Computed values

1. tetragonal Rh-Cu-Al compound Rh2CuAl4 [P4/mmm, tetragonal]: r²SCAN Rh 4d partial density of states at the Fermi level per eV per Rh atom 0.46, Cu 3d partial density of states at the Fermi level per eV per Cu atom 0.13, Al 3p partial density of states at the Fermi level per eV per Al atom 0.33
2. BiTiS3 [Pnma]: r2SCAN+rVV10 Bi 6s partial density of states at the Fermi level per eV per Bi atom 0.003, Bi 6p partial density of states at the Fermi level per eV per Bi atom 0.080, Ti 3d partial density of states at the Fermi level per eV per Ti atom 0.79, S 3p partial density of states at the Fermi level per eV per S atom 0.039
3. orthorhombic Sc-Ti-Al compound Sc4TiAl [Cmmm, orthorhombic]: r²SCAN Sc 3d partial density of states at the Fermi level per eV per Sc atom 1.08, Ti 3d partial density of states at the Fermi level per eV per Ti atom 0.71, Al 3p partial density of states at the Fermi level per eV per Al atom 0.21
4. tetragonal calcium platinum gallium silicide Ca2Pt7GaSi3 [I-4m2, tetragonal]: r²SCAN Ca 3d partial density of states at the Fermi level per eV per Ca atom 0.15, Pt 5d partial density of states at the Fermi level per eV per Pt atom 0.15, Ga 4s partial density of states at the Fermi level per eV per Ga atom 0.021, Ga 4p partial density of states at the Fermi level per eV per Ga atom 0.14, Si 3p partial density of states at the Fermi level per eV per Si atom 0.33
5. PuH2 [Fm-3m]: r²SCAN Pu 6d partial density of states at the Fermi level per eV per Pu atom 0.025, Pu 5f partial density of states at the Fermi level per eV per Pu atom 0.023, H 1s partial density of states at the Fermi level per eV per H atom 0.00
6. Ti2V4Zn3N3 [C2/c]: r²SCAN Ti 3d partial density of states at the Fermi level per eV per Ti atom 0.82, V 3d partial density of states at the Fermi level per eV per V atom 0.99, Zn 3d partial density of states at the Fermi level per eV per Zn atom 0.018, N 2p partial density of states at the Fermi level per eV per N atom 0.052
7. Sr2AgGa3Ge4 [P-4m2]: r²SCAN Sr 4d partial density of states at the Fermi level per eV per Sr atom 0.17, Ag 4d partial density of states at the Fermi level per eV per Ag atom 0.054, Ga 4s partial density of states at the Fermi level per eV per Ga atom 0.093, Ga 4p partial density of states at the Fermi level per eV per Ga atom 0.16, Ge 4s partial density of states at the Fermi level per eV per Ge atom 0.057, Ge 4p partial density of states at the Fermi level per eV per Ge atom 0.32
8. orthorhombic scandium indium oxide Sc3InO2 [Pmmn, orthorhombic]: r²SCAN Sc 3d partial density of states at the Fermi level per eV per Sc atom 0.54, In 5s partial density of states at the Fermi level per eV per In atom 0.010, In 5p partial density of states at the Fermi level per eV per In atom 0.10, O 2p partial density of states at the Fermi level per eV per O atom 0.013
9. hexagonal Sr-Ga-Bi compound Sr5Ga5Bi [P-6m2, hexagonal]: r²SCAN Sr 4d partial density of states at the Fermi level per eV per Sr atom 0.12, Ga 4s partial density of states at the Fermi level per eV per Ga atom 0.014, Ga 4p partial density of states at the Fermi level per eV per Ga atom 0.11, Bi 6s partial density of states at the Fermi level per eV per Bi atom 0.034, Bi 6p partial density of states at the Fermi level per eV per Bi atom 0.037
10. orthorhombic scandium palladium tin oxide Sc4PdSnO [Cmcm, orthorhombic]: r²SCAN Sc 3d partial density of states at the Fermi level per eV per Sc atom 0.61, Pd 4d partial density of states at the Fermi level per eV per Pd atom 0.11, Sn 5s partial density of states at the Fermi level per eV per Sn atom 0.004, Sn 5p partial density of states at the Fermi level per eV per Sn atom 0.099, O 2p partial density of states at the Fermi level per eV per O atom 0.024
11. rhombohedral Sc-Rh-Cu-In compound Sc4RhCu2In [R-3m, rhombohedral]: r²SCAN Sc 3d partial density of states at the Fermi level per eV per Sc atom 0.75, Rh 4d partial density of states at the Fermi level per eV per Rh atom 0.17, Cu 3d partial density of states at the Fermi level per eV per Cu atom 0.11, In 5s partial density of states at the Fermi level per eV per In atom 0.014, In 5p partial density of states at the Fermi level per eV per In atom 0.29
12. orthorhombic sodium palladium platinum silicide NaPd2PtSi2 [Imm2, orthorhombic]: r²SCAN Pd 4d partial density of states at the Fermi level per eV per Pd atom 0.15, Pt 5d partial density of states at the Fermi level per eV per Pt atom 0.22, Si 3p partial density of states at the Fermi level per eV per Si atom 0.23
13. monoclinic silver selenide Ag3Se2 [C2/m, monoclinic]: r²SCAN Ag 4d partial density of states at the Fermi level per eV per Ag atom 0.23, Se 4p partial density of states at the Fermi level per eV per Se atom 1.10
14. La2YGa4 [Immm]: r²SCAN La 5d partial density of states at the Fermi level per eV per La atom 1.14, La 4f partial density of states at the Fermi level per eV per La atom 0.081, Y 4d partial density of states at the Fermi level per eV per Y atom 0.83, Ga 4s partial density of states at the Fermi level per eV per Ga atom 0.014, Ga 4p partial density of states at the Fermi level per eV per Ga atom 0.32
15. skutterudite SrCo4Sb12: r²SCAN Sr 4d partial density of states at the Fermi level per eV per Sr atom 0.17, Co 3d partial density of states at the Fermi level per eV per Co atom 0.49, Sb 5s partial density of states at the Fermi level per eV per Sb atom 0.062, Sb 5p partial density of states at the Fermi level per eV per Sb atom 0.20
16. tetragonal Ba-Zn-Sn-Bi compound Ba2Zn4Sn3Bi [P-4m2, tetragonal]: r²SCAN Ba 5d partial density of states at the Fermi level per eV per Ba atom 0.14, Zn 3d partial density of states at the Fermi level per eV per Zn atom 0.006, Sn 5s partial density of states at the Fermi level per eV per Sn atom 0.019, Sn 5p partial density of states at the Fermi level per eV per Sn atom 0.33, Bi 6s partial density of states at the Fermi level per eV per Bi atom 0.032, Bi 6p partial density of states at the Fermi level per eV per Bi atom 0.27
17. tetragonal barium gold gallium silicide BaAu2GaSi [P4/nmm, tetragonal]: r²SCAN Ba 5d partial density of states at the Fermi level per eV per Ba atom 0.55, Au 5d partial density of states at the Fermi level per eV per Au atom 0.13, Ga 4s partial density of states at the Fermi level per eV per Ga atom 0.058, Ga 4p partial density of states at the Fermi level per eV per Ga atom 0.57, Si 3p partial density of states at the Fermi level per eV per Si atom 0.61
18. tetragonal Ba2CuTe2F2 [P-4m2, tetragonal]: r2SCAN+rVV10 Ba 5d partial density of states at the Fermi level per eV per Ba atom 0.12, Cu 3d partial density of states at the Fermi level per eV per Cu atom 0.67, Te 5s partial density of states at the Fermi level per eV per Te atom 0.029, Te 5p partial density of states at the Fermi level per eV per Te atom 1.30, F 2p partial density of states at the Fermi level per eV per F atom 0.019
19. monoclinic calcium platinum germanide Ca3Pt3Ge [C2/m, monoclinic]: r²SCAN Ca 3d partial density of states at the Fermi level per eV per Ca atom 0.23, Pt 5d partial density of states at the Fermi level per eV per Pt atom 0.21, Ge 4s partial density of states at the Fermi level per eV per Ge atom 0.065, Ge 4p partial density of states at the Fermi level per eV per Ge atom 0.58
20. tetragonal Nb-W-Ga compound Nb14WGa [P4/mmm, tetragonal]: r²SCAN Nb 4d partial density of states at the Fermi level per eV per Nb atom 1.06, W 5d partial density of states at the Fermi level per eV per W atom 0.69, Ga 4s partial density of states at the Fermi level per eV per Ga atom 0.11, Ga 4p partial density of states at the Fermi level per eV per Ga atom 0.33
21. Hf3Si [I4/mmm]: r²SCAN Hf 5d partial density of states at the Fermi level per eV per Hf atom 0.54, Si 3p partial density of states at the Fermi level per eV per Si atom 0.22
22. orthorhombic bismuth iron osmium oxide BiFe2OsO8 [Cmmm, orthorhombic]: r2SCAN+U Bi 6s partial density of states at the Fermi level per eV per Bi atom 0.010, Bi 6p partial density of states at the Fermi level per eV per Bi atom 0.004, Fe 3d partial density of states at the Fermi level per eV per Fe atom 0.13, Os 5d partial density of states at the Fermi level per eV per Os atom 0.71, O 2p partial density of states at the Fermi level per eV per O atom 0.085
23. rhombohedral TaSeS [R3m, rhombohedral]: r2SCAN+rVV10 Ta 5d partial density of states at the Fermi level per eV per Ta atom 1.16, Se 4p partial density of states at the Fermi level per eV per Se atom 0.13, S 3p partial density of states at the Fermi level per eV per S atom 0.20
24. cubic magnesium nickel germanide Mg3Ni2Ge [Fd-3m, cubic]: r²SCAN Ni 3d partial density of states at the Fermi level per eV per Ni atom 0.65, Ge 4s partial density of states at the Fermi level per eV per Ge atom 0.043, Ge 4p partial density of states at the Fermi level per eV per Ge atom 0.59